NbInO3 (space group R3m), (10-10)-oriented surface by r2SCAN -> surface energy per unit area 0.34 J/m²
SnAl2Se2S2 (space group C2/c) by PBEsol -> shear modulus G 22 GPa, tensile modulus 51 GPa